Computed values

free-standing (110) slab of tetragonal (P42/nmc) Hf$_{0.5}$Zr$_{0.5}$O$_2$ with 6 cation layers, indexed using lattice parameters 3.6, 3.6 and 5.2 Å, Hf planes alternating with Zr planes, 2 additional peroxidic O per 26 Å² on each of the two surfaces
functional: r2SCAN on r2SCAN+rVV10 geometries
remark: not checked against measurements
energy of the parent bulk crystal relative to the bulk monoclinic (P21/c) phase: 114.1 meV per cation

freestanding HfO$_2$ membrane with (011) faces and 10 cation layers, derived from the polar oIII polymorph (Pca2_1), c as the polar axis, unpassivated
functional: PBEsol on r2SCAN+rVV10 geometries
remark: not checked against measurements
energy of the parent bulk crystal relative to the bulk monoclinic (P21/c) phase: 60.0 meV per cation

freestanding ZrO$_2$ membrane with (111) faces and 4 cation layers, derived from the polar oIII polymorph (Pca2_1), c as the polar axis, unpassivated
functional: r2SCAN on r2SCAN+rVV10 geometries
remark: not checked against measurements
energy of the parent bulk crystal relative to the bulk monoclinic (P21/c) phase: 50.0 meV per cation
vacuum-level shift on going from the negatively to the positively polarised face: -1.06 eV